DFT results

A vanadium substitutional on Si in zircon (ZrSiO₄) was studied in r²SCAN with HSE06 band edges (remark: this method missed its lab check on levels), where its zero-phonon line for hole capture in charge state 0 equals 3.55 eV, its structural relaxation energy after a defect of charge 0 captures a hole equals 1.12 eV, its avg. phonon energy (h⁺ capture at q = 0) equals 91 meV, its lower limit of the Huang-Rhys parameter for hole capture at q = 0 equals 12.3, its classical NMP hole-capture barrier (initial charge state 0) equals 1.32 eV and its 300 K emission peak width (FWHM) for capture of a VBM hole by the 0 charge state equals 0.78 eV.
Within RPBE//rev-vdW-DF2, the reaction ScCp2Cl* → Sc(cyclo[CCHCHCHCH])CpCl* + H* on Al/Sc-terminated Al3Sc(111) precovered with 2.5 (Cp) per nm² (2.03 nm² cell) (remark: an adsorbed state may be short-lived; the surface itself rearranges) is found to have a forward activation barrier from the adsorbed reactant of 2.15 eV.